gamma-copper(I) bromide in F$\bar{4}$3m, #216, ε_[111] = -1%, uniaxial by DFT-PBEsol (remark: doubtful) => mean transverse strain 0.372 %
Th$_2$Sn$_3$Bi$_3$ in R$\bar{3}$m, #166, ε_[0001] = +1.5%, uniaxial by DFT-r2SCAN => mean transverse strain -0.484 %
Zn3SSe2 in P3m1, +0.5% uniaxial strain along [1-100] by DFT-PBEsol => mean transverse strain -0.150 %
Ga$_2$AlN$_3$ in P3m1, #156, ε_[11$\bar{2}$0] = +2.4%, uniaxial by DFT (LDA) => mean transverse strain -0.609 %
layered perovskite Sr$_2$MoO$_4$ in I4/mmm, #139, ε_[110] = +2.4%, uniaxial by DFT-PBEsol => mean transverse strain -0.774 %
ilmenite-type manganese metagermanate in R$\bar{3}$, #148, ε_[0001] = -1.2%, uniaxial by DFT-r2SCAN => mean transverse strain 0.278 %
ordered In$_{0.5}$Ga$_{0.5}$As$_{0.5}$Sb$_{0.5}$ in R3m, #160, ε_[0001] = -2%, uniaxial by DFT-PBEsol => mean transverse strain 0.558 %
tetragonal lead titanate, ε_[110] = -1.5%, uniaxial by DFT-PBE => mean transverse strain 0.758 %
titanium aluminide (TiAl) in P4/nmm, #129, ε_[110] = +3%, uniaxial by DFT-PBEsol => mean transverse strain -1.156 %
η-Hf$_3$N$_2$, ε_[0001] = -2%, uniaxial by DFT-PBE => mean transverse strain 0.518 %
CoFe in R$\bar{3}$m, #166, ε_[0001] = +0.75%, uniaxial by DFT-PBEsol => mean transverse strain -0.243 %
Ba$_2$Fe$_2$OS$_2$F$_2$ in I4/mmm, #139, ε_[001] = -3.6%, uniaxial by DFT-PBEsol => mean transverse strain 0.881 %
ordered In$_{0.6}$Ga$_{0.4}$P in R3m, #160, ε_[11$\bar{2}$0] = -0.75%, uniaxial by DFT-PBEsol => mean transverse strain 0.193 %
Ni3PSn2Cl in R3m, +1% uniaxial strain along [11-20] by DFT-PBE => mean transverse strain -0.281 %
Sr2H3I in P-3m1, +2% uniaxial strain along [1-100] by DFT-PBE => mean transverse strain -0.523 %
SiC in R-3m, -1.6% uniaxial strain along [11-20] by DFT-PBE => mean transverse strain 0.195 %
HgS in P63mc, -2% uniaxial strain along [11-20] by DFT-PBEsol => mean transverse strain 0.743 %
ordered RuGe$_{0.25}$Si$_{0.75}$ in R3, #146, ε_[0001] = +4.5%, uniaxial by DFT-PBEsol => mean transverse strain -1.049 %
In$_6$N$_2$As$_3$Sb in P3m1, #156, ε_[11$\bar{2}$0] = -2%, uniaxial by DFT (LDA) => mean transverse strain 0.698 %
ordered In$_{0.25}$Ga$_{0.5}$Sc$_{0.25}$N in P3m1, #156, ε_[0001] = -0.5%, uniaxial by DFT-PBEsol => mean transverse strain 0.139 %
wurtzite BeO in P63mc, +3% uniaxial strain along [0001] by DFT-PBEsol => mean transverse strain -0.414 %
Al2CS in R-3m, +0.5% uniaxial strain along [1-100] by DFT-PBE => mean transverse strain -0.070 %
Ru$_4$Ir in P$\bar{3}$m1, #164, ε_[0001] = -1.5%, uniaxial by DFT-PBE => mean transverse strain 0.355 %
Ag$_9$InSnSb in P4mm, #99, ε_[110] = +1.6%, uniaxial by DFT-PBE => mean transverse strain -0.534 %